Calculated properties

Q: What does r²SCAN give for Pd5AuSe8 (F-43m)?
A: The calculated band gap with spin-orbit coupling is 0.00 eV.